{"compound": "amorphous InGaZnO4 (cooled at 270 K/ps)", "system": "Ga atom (bonded to 5 O; 3.80 Å from the defect) at an O vacancy holding one H (charge +1; as H on metal; the missing O was bonded to 1 In and 2 Zn; nearest metals Zn at 1.8 Å, In at 2.2 Å, Zn at 2.3 Å, In at 2.8 Å and Ga at 3.1 Å)", "method": "HSE06 on r2SCAN geometries", "remark": "such values missed their lab check; a learned potential made the glass; includes a lasting rearrangement of the glass", "nuclear quadrupole coupling constant C_Q of ⁷¹Ga [MHz]": 14.2}